Calculated properties

| Crystal | Functional | Remark | Formation energy [eV] |
|---|---|---|---|
| threefold-coordinated oxygen vacancy in HfO2 at Δμ(O) = −2 eV | VASP (PBEsol, Makov-Payne) | Fermi level 2 eV below the conduction edge | 2.81 |